Calculated properties

Crystal  Space group  Case  Theory  Remark  Result
α-quartz SiO2  P3221  N on O's site, charge +1, spin 1, about C1 symmetry, nucleus: Si with 3 O at 1.58 to 1.59 Å and 1 N at 1.80 Å, 1.8 Å from the atom with the most spin  hybrid DFT (HSE06)  HSE06, which gave the structure, may spread the hole too far  net spin on the atom (in its Voronoi cell) -0.004 electrons; net s spin on the atom (in its PAW sphere) -0.005 electrons; net p spin on the atom (in its PAW sphere) -0.013 electrons; net d spin on the atom (in its PAW sphere) 0.001 electrons
monoclinic HfO₂  #14  arsenic dopant on a hafnium site (As_Hf), charge -2, spin 1/2, about C1 symmetry, nucleus: Hf with 7 O at 1.96 to 2.27 Å, 3.29 Å from the atom with the most spin  r2SCAN on HSE06 geometries  this charge is never the stable one  net spin on the atom (in its Voronoi cell) 0.005 electrons
HfZrO₄  #7  copper dopant on a hafnium site (Cu_Hf), polar orthorhombic phase, Hf and Zr in alternate (001) planes, charge 0, spin 3/2, about C1 symmetry, nucleus: Zr with 7 O at 2.03 to 2.29 Å, 3.62 Å from the atom with the most spin  PBEsol on HSE06 geometries  a lower, rearranged state exists  net spin on the atom (in its Voronoi cell) 0.007 electrons
4H-SiC  #186  germanium-hydrogen pair (Ge_Si–Hᵢ), 4H polytype, charge 0, spin 1/2, on the quasi-cubic site of Si, about Cs symmetry, nucleus: C with 4 Si at 1.88 to 1.90 Å, 2.3 Å from the atom with the most spin  r2SCAN on HSE06 geometries  this charge is never the stable one  net spin on the atom (in its Voronoi cell) 0.043 electrons